First-principles data

| Crystal | Case | Method | Remark | Result |
|---|---|---|---|---|
| SiBr2CH3* → SiBrCH3* + Br* on Si-terminated TiSi(210) (b < c < a) | - | harmonic transition-state theory on optB88-vdW//rev-vdW-DF2 | the same calculation in rev-vdW-DF2 missed its lab check on barriers | log10 of the forward rate constant in s⁻¹ at 200 °C 12.2; log10 of the forward rate constant in s⁻¹ at 300 °C 12.3; log10 of the forward rate constant in s⁻¹ at 400 °C 12.4; log10 kb (s⁻¹ per site, unit coverages) at 300 °C 12.0 |
| amorphous InGaZnO4 of low density (5.53 g/cm³) | O atom (bonded to 2 Ga and 2 Zn at 1.88 to 2.26 Å), defect-free, quenched sample 8 | r2SCAN with semicore states | such values missed their lab check; a learned potential made the glass; the sign means little, as η is near 1 | nuclear quadrupole coupling constant C_Q of ¹⁷O -2.64 MHz |